Q: What does HSE06 hybrid DFT give for the trigonal KMnVF₆(112̄0) surface (space group P312) (slab thickness = 10.9 Å)?
A: The net magnetic moment is 0.78 μB/atom.

Task: estimate the DFT (PBEsol) result for a Mo_Fe center in monoclinic Fe₂CoPtNi₈ (space group P2/m) (1 out of 4).
Answer: lattice constant a 5.027 Å, lattice constant b 3.510 Å, lattice constant c 7.928 Å, mean distance from the doped site to its 12 nearest neighbours 2.501 Å and change in volume per atom 1.125 %

Task: estimate the HSE06 hybrid DFT result for a Cl_Se center in orthorhombic BaAg₂SiSe₂Te₂ (space group Fmm2) (1 out of 8).
Answer: calculated widest gap near the Fermi level 0.944 eV and calculated gap between filled and empty levels 0.000 eV

Task: estimate the N12 result for infinite-layer SrCuO₂ (space group P4/mmm).
Answer: elastic constant C33 175.7 GPa, elastic constant C44 50.86 GPa, Poisson's ratio (Hill average) 0.259, longitudinal speed of sound in a polycrystal 5.994 km/s, transverse speed of sound in a polycrystal 3.420 km/s and elastic Debye temperature 481.1 K

Task: estimate the r2SCAN meta-GGA result for Ir2CoNi (space group I-4m2).
Answer: elastic Debye temperature 453.1 K

Q: What does r2SCAN meta-GGA give for the monoclinic Co₂Ge₃O₈(100) surface (space group C2/m) (slab thickness = 4.8 Å)?
A: The ionization energy is 4.95 eV.

Task: estimate the HISS+SOC result for the trigonal Ba₂Zn₂O₂SeTe(112̄0) surface (space group P3m1) (slab thickness = 6.3 Å).
Answer: ionization energy 4.95 eV

Q: What does r2SCAN meta-GGA give for a Pb_In center (site 1 of 5) in monoclinic In₅Ga₂P₂As₅ (space group Cm) (1 out of 20)?
A: The lattice constant a is 7.292 Å, the lattice constant b is 4.207 Å, the lattice constant c is 24.15 Å, the mean distance from the doped site to its 4 nearest neighbours is 2.697 Å and the change in volume per atom is 0.947 %.

Task: estimate the DFT (PBEsol) result for orthorhombic La₂Ru₂Al (space group Immm) (remark: without LO-TO splitting).
Answer: highest zone-center phonon frequency 343 cm-1

Q: What does vdW-DF2 give for rhombohedral Ca₂Mg₄Zn (space group R3̄m)?
A: The volume is 26.2 Å³/atom.

Q: What does HSE06+D3 give for In2Al3GaTe5Se (space group Cm)?
A: The energy of mixing from In2Ga4Te5Se and In2Al4Te5Se in the Cm structure is -8.606 meV/atom.

Task: estimate the HSE06 hybrid DFT result for a (110) film of TiAg2Al (about 8 Å thick, with Nb for the outermost Ti).
Answer: work function 4.32 eV

Task: estimate the HSE06 hybrid DFT result for a Mg_Ga center in a sheet of ordered In₀.₅Ga₀.₅S₀.₅Se₀.₅ (1 out of 9) (remark: doubtful).
Answer: ionization energy 6.31 eV

Q: What does r2SCAN meta-GGA give for the trigonal Y₂ZrN₃(101̄0) surface (space group P3̄m1) (slab thickness = 8.7 Å)?
A: The surface energy is 2.37 J/m2.

Task: estimate the r2SCAN meta-GGA result for tetragonal TiPt₁₂In₃ (space group P4/mmm).
Answer: density of states within about 0.4 eV of the Fermi level 0.565 states/eV per atom

Task: estimate the DFT (PBEsol) result for a Se_Cl center in rhombohedral TlSnCl₃ (space group R3c) (1 out of 18).
Answer: mean distance from the doped site to its nearest neighbour 2.717 Å and change in volume per atom -1.599 %

Q: What does r2SCAN meta-GGA give for a neutral Al vacancy in TiPdAl (space group P63/mmc) (36-atom cell)?
A: The density of states within about 0.4 eV of the Fermi level is 0.638 states/eV per atom.

Task: estimate the PBEsol+D3(BJ) result for a Sb_Sn center (8-fold site) in orthorhombic Sr₅Sn₃ (space group Fmmm) (1 out of 12) (remark: doubtful: it includes the strain energy of another functional's geometry).
Answer: substitution energy -0.90 eV

Q: What does r2SCAN+SOC give for an Al_Ge center (4-fold site) in orthorhombic Y₂Co₄GaGe₃ (space group C222) (1 out of 9)?
A: The substitution energy is 0.10 eV.

Task: estimate the DFT (PBEsol) result for orthorhombic Hf₂TiPt₂NiAl₃ (space group Amm2).
Answer: bulk modulus 167 GPa

Q: What does HSE06 hybrid DFT give for tetragonal LiPdH (space group P4/mmm)?
A: The density of states within about 0.2 eV of the Fermi level is 0.119 states/eV per atom.

Q: What does r2SCAN+D3(BJ) give for monoclinic ordered ZrS₀.₅SeTe₀.₅ (space group Cm)?
A: The volume is 26.7 Å³/atom.

Task: estimate the DFT (PBEsol) result for a F_O center (next to 2 Pt) in orthorhombic Ca₂PtO₄ (space group Pbam) (1 out of 16).
Answer: substitution energy -0.28 eV

Task: estimate the rev-vdW-DF2 result for orthorhombic CrInSe₃ (space group Cmc2₁).
Answer: hole mass (harmonic mean over directions) 0.400 m_e and largest spin moment on one atom 2.957 μB